DFT results

Calculations on CuOsO3 (R-3c) with WC yield a density of states within about 0.4 eV of the Fermi level of 0.706 states/eV per atom.

With TPSS, we obtain for Si3Ge5 (No. 1) a density of states within about 0.4 eV of the Fermi level of 0.151 states/eV per atom.

Calculations on Mg2AuAgZn2 (No. 187) with rev-vdW-DF2 yield a density of states within about 0.4 eV of the Fermi level of 0.262 states/eV per atom.

With PBEsol, we obtain for Ta4Nb2CN2 (No. 5) a density of states within about 0.4 eV of the Fermi level of 0.341 states/eV per atom.

With PBEsol, we obtain for a neutral chromium-on-iron antisite (Cr_Fe) in CrFeB4 (No. 187) (24-atom simulation cell) a density of states within about 0.4 eV of the Fermi level of 0.454 states/eV per atom.

Calculations on MnCoAs (No. 189) with PBE yield a density of states within about 0.4 eV of the Fermi level of 0.666 states/eV per atom, a spin polarisation near the Fermi level of -38.69 % and a largest spin moment on one atom of 3.083 μB.

With PBE, we obtain for SrIrP (P213) a density of states within about 0.4 eV of the Fermi level of 0.241 states/eV per atom.

With PBEsol, we obtain for a bismuth-on-molybdenum substitution (Bi_Mo) (site 1 of 2) in TiMoN2 (No. 156) (substituted fraction x = 1/8) a density of states within about 0.4 eV of the Fermi level of 0.472 states/eV per atom.

With PBEsol, we obtain for a neutral Zn vacancy in Sc2ZnAl (Fm-3m) (32-atom cell) a density of states within about 0.4 eV of the Fermi level of 0.697 states/eV per atom.

Calculations on a gold-on-silver substitution (Au_Ag) (site 3 of 5) in Ag5CuSn2 (No. 6) (10% Au-doped) with PBE yield a density of states within about 0.4 eV of the Fermi level of 0.247 states/eV per atom.

With PBE, we obtain for Pt4Si3Ge (Pm) a density of states within about 0.4 eV of the Fermi level of 0.263 states/eV per atom and an energy of mixing from PtSi and PtGe in the Pnma structure of 4.168 meV/atom.

Calculations on Heusler Ni2MgSn with r2SCAN yield a density of states within about 0.4 eV of the Fermi level of 0.517 states/eV per atom.